Simulation summary

ordered Cd0.5Hg0.5S (space group Cm, monoclinic) by N12 => formation energy -0.32 eV per atom
SnAlMg2 (space group I4/mmm, tetragonal) by r²SCAN+D3(BJ) => formation energy -0.04 eV per atom
Sn2AgMg (space group P4/mmm, tetragonal) by r2SCAN => formation energy 0.03 eV per atom
AlPt2Sc3 (space group Immm, orthorhombic) by r²SCAN+SOC => formation energy -1.09 eV per atom
Au9Nb2Hf (space group P-3m1, trigonal) by PBEsol (remark: doubtful: a missing or small moment may come from starting with too little spin, or none) => formation energy 0.06 eV per atom
InVF3 (space group Pm-3m, cubic) by r2SCAN => formation energy -2.52 eV per atom
AuPtAg10 (space group Fmmm, orthorhombic) by BEEF-vdW => formation energy -0.02 eV per atom
HfBaTe3 (space group R-3c, rhombohedral) by WC (remark: doubtful: it includes the strain energy of another functional's geometry) => formation energy -1.10 eV per atom
ordered Hf1.5Ti0.5Rh (space group P4mm, tetragonal) by LDA => formation energy -0.62 eV per atom
AgHgAsO4 (space group I-4) by PBEsol+D3 (remark: doubtful: it includes the strain energy of another functional's geometry) => formation energy -0.68 eV per atom
AuScOSe (space group Cmme, orthorhombic) by rev-vdW-DF2 (remark: doubtful: it includes the strain energy of another functional's geometry) => formation energy -1.82 eV per atom
Al4Cu5W (space group P4/mmm, tetragonal) by SevenNet-l3i5 (machine-learned potential) (remark: doubtful: it relaxed to a cell whose proportions differ from the given one's by over 8%) => formation energy -0.06 eV per atom
SrLiN (space group P42/mmc, tetragonal) by PBEsol => formation energy -0.58 eV per atom
Cu2AuY3 (space group P4/mmm, tetragonal) by r2SCAN => formation energy -0.47 eV per atom
FeReMn2B4 (space group Pm, monoclinic) by r2SCAN => formation energy -0.38 eV per atom
BiAgCuKCl6 (space group R3, rhombohedral) by vdW-DF-cx (remark: doubtful: it relaxed to a cell whose proportions differ from the given one's by over 8%) => formation energy -1.11 eV per atom